Computed values

With r2SCAN+rVV10 with HSE06 band edges, we obtain for a CdBr2/MoS2 van der Waals heterostructure (remark: this method failed a lab check: barrier for holes) a hole barrier from the lower sheet into the upper of 1.66 eV.

With r2SCAN+rVV10 with HSE06 band edges, we obtain for a PtS2/ZrS3 van der Waals heterostructure (remark: this method failed a lab check: barrier for holes) a hole barrier from the lower sheet into the upper of 0.244 eV.